Computed values

## elemental rhodium (Rh) (Fm-3m), (111)[11-2] shear test under a steady hydrostatic tensile preload of 2 GPa, otherwise free to deform, stress and strain zeroed after preloading
r²SCAN results
bond length d of the most stretched Rh–Rh pair at a shear strain of 14%: 2.897 Å
bond length d of the most stretched Rh–Rh pair at a shear strain of 17.5%: 2.959 Å